When a neutral zirconium vacancy (VZr) in Zr$_2$PtPdGa$_2$ [P$\bar{6}$m2, hexagonal] (supercell of 36 atoms) is calculated with r²SCAN, the density of states N(E) averaged over approximately E$_F$ ± 0.4 eV is 0.607 states/eV per atom.

We ran r²SCAN+SOC on a neutral palladium vacancy (VPd) in Y$_2$IrPdC [P4/mmm, tetragonal] (supercell of 40 atoms) and found that its density of states N(E) averaged over approximately E$_F$ ± 0.4 eV is 0.395 states/eV per atom.

When a substitutional phosphorus impurity at the nitrogen site (PN) (next to 3 Cr and 3 Ti) in CrTi$_2$ZrN$_4$ [R3m, rhombohedral] (1 of 16 replaced) is calculated with GGA-PBEsol, the density of states N(E) averaged over approximately E$_F$ ± 0.4 eV is 0.458 states/eV per atom, the spin polarization near E$_F$ is 3.22 %, the total magnetic moment per cell is 3.137 μ_B and the highest spin moment of any atom is 2.106 μ_B.

When a neutral gallium antisite on the magnesium site (GaMg) (next to 12 Mg) in Mg$_{14}$GaSn [P$\bar{6}$m2, hexagonal] (supercell of 32 atoms) is calculated with GGA-PBEsol, the density of states N(E) averaged over approximately E$_F$ ± 0.4 eV is 0.417 states/eV per atom.

When PtAuAl$_2$ [P2$_1$/c, monoclinic] is calculated with GGA-PBEsol (remark: doubtful: it relaxed to a cell whose proportions differ from the given one's by over 8%), the density of states N(E) averaged over approximately E$_F$ ± 0.4 eV is 0.235 states/eV per atom.

We ran sX-LDA on a substitutional cadmium impurity at the gold site (CdAu) (site 2 of 2) in MgAu$_6$Ag [P$\bar{6}$m2, hexagonal] (1 of 18 replaced) (remark: doubtful) and found that its density of states N(E) averaged over approximately E$_F$ ± 0.4 eV is 0.254 states/eV per atom.

When Ta$_5$WRu$_6$ [Immm, orthorhombic] is calculated with r²SCAN, the density of states N(E) averaged over approximately E$_F$ ± 0.4 eV is 0.506 states/eV per atom.

We ran AM05 on a neutral interstitial hydrogen atom ($\mathrm{H_{i}}$) in Hf$_6$ZrN$_7$ [C2/m, monoclinic] (supercell of 42 atoms) and found that its density of states N(E) averaged over approximately E$_F$ ± 0.4 eV is 0.300 states/eV per atom.

When TiMo3 [Cmmm] is calculated with HSE, the density of states N(E) averaged over approximately E$_F$ ± 0.4 eV is 0.634 states/eV per atom.

When a substitutional gallium impurity at the silicon site (GaSi) (site 3 of 5) in Si$_5$C [P2/m, monoclinic] (1 of 20 replaced) is calculated with vdW-DF2, the density of states N(E) averaged over approximately E$_F$ ± 0.4 eV is 0.150 states/eV per atom.

We ran r²SCAN on Rh2Pd13 [P-1] (remark: doubtful) and found that its density of states N(E) averaged over approximately E$_F$ ± 0.4 eV is 1.165 states/eV per atom.

When a neutral La-on-Pt antisite (next to 1 Ir and 6 La) in La6IrCoPt2 [R3] (30-atom cell) is calculated with optB88-vdW, the density of states N(E) averaged over approximately E$_F$ ± 0.4 eV is 0.947 states/eV per atom.

When Ti2TaNi2Al5 [P4/mbm] is calculated with BEEF-vdW, the density of states N(E) averaged over approximately E$_F$ ± 0.4 eV is 0.632 states/eV per atom.

We ran GGA-PBEsol on a neutral platinum vacancy (VPt) (next to 7 Ag and 5 Pt) in Pt$_7$Ag$_5$ [P2/m, monoclinic] (supercell of 24 atoms) and found that its density of states N(E) averaged over approximately E$_F$ ± 0.4 eV is 0.842 states/eV per atom.

When a substitutional chlorine impurity at the sulfur site (ClS) (site 2 of 4) in ZrMo$_3$S$_8$ [Imm2, orthorhombic] (1 of 16 replaced) is calculated with GFN1-xTB (tight binding) (remark: doubtful: it relaxed to a cell whose proportions differ from the given one's by over 8%), the density of states N(E) averaged over approximately E$_F$ ± 0.4 eV is 0.306 states/eV per atom.

When a substitutional platinum impurity at the nickel site (PtNi) in TiNi$_2$Cu [P4/mmm, tetragonal] (12.5% Pt doping) is calculated with HSE, the density of states N(E) averaged over approximately E$_F$ ± 0.4 eV is 0.306 states/eV per atom.